Simulation summary

According to r2SCAN+rVV10, PdC$_{10}$N$_2$H$_{10}$Cl$_6$ (space group P-1, #2) has an electron effective mass of 4.20 electron masses.